DFT results

Calculations on TiCuGe (space group P4/nmm) with HSE06 yield a density of states within about 0.2 eV of the Fermi level of 0.348 states/eV per atom.
Calculations on CH5NO2 (space group Pc) (at p = 4 GPa) with rVV10 yield a computed band gap of 3.91 eV.
With r2SCAN, we obtain for HgCu4 (space group I4/m) (uniaxial strain ∥ [110]: +1%) a lattice constant c of 3.670 Å, a density of 11.32 g/cm³, a mean distance to the nearest neighbour of 2.567 Å, a shortest distance from Cu to its first shell of neighbours of 2.538 Å, a longest distance from Cu to its first shell of neighbours of 2.806 Å and a mean transverse strain of -0.394 %.
With PBEsol, we obtain for Cd5ZnTeS3Se2 (space group Cm) a shear modulus (Hill average) of 16.57 GPa, a Young's modulus (Hill average) of 45.13 GPa, a highest zone-centre vibration of the computed cell of 293.1 cm⁻¹, an energy of mixing from Cd5ZnS4Se2 and Cd5ZnTe4Se2 in the Cm structure of 22.54 meV/atom, a Poisson's ratio (Hill average) of 0.362 and a longitudinal speed of sound in a polycrystal of 3.791 km/s.
With HSE06, we obtain for Li2SrSiO4 (lithium strontium orthosilicate) (space group I-42m) a computed band gap of 6.95 eV.
With LDA, we obtain for WMoRuNi (space group Pmm2) a density of states within about 0.2 eV of the Fermi level of 0.913 states/eV per atom and a mean Fermi velocity of 3.574 10⁵ m/s.
Calculations on InGa2P2As (space group I-4m2) (under biaxial strain of +2.4% in the (001) plane) with HSE06 yield a computed smallest direct gap of 1.329 eV.
With r²SCAN-L, we obtain for MgLu3C (space group Pm-3m) (constrained to the MgY3C lattice) a density of states within about 0.2 eV of the Fermi level of 0.908 states/eV per atom.
With PBEsol, we obtain for niobium gallium carbide MAX phase a lowest optical phonon at the zone centre (negative if imaginary) of 83.12 cm⁻¹.
With TM, we obtain for SrCo2Al9 (space group P6/mmm) a volume of 17.1 Å³/atom.
Calculations on KLi2SbS4 (space group I-42m) (+4.5% shear, axes [110] and [001]) with PBEsol yield a lowest optical phonon at the zone centre (negative if imaginary) of 81.89 cm⁻¹, a mean electronic relative permittivity of 4.731 and a long-wavelength refractive index (mean over directions) of 2.175.
Calculations on AgCaCoH6 (space group F-43m) with PBEsol yield a static dielectric constant of 11.6.
Calculations on CsCl-type TiRh with r2SCAN yield a density of states within about 0.2 eV of the Fermi level of 1.362 states/eV per atom and a mean Fermi velocity of 3.604 10⁵ m/s.
Calculations on V2In (space group I4/mmm) with MS-PBEl yield a volume of 15.9 Å³/atom.
Calculations on Ta4As5P3 (space group P1) with HSE06 yield a volume of 17.0 Å³/atom.
Calculations on TiMo2Ru (space group F-43m) (at p = 9 GPa) with PBEsol yield a computed band gap of 0.00 eV.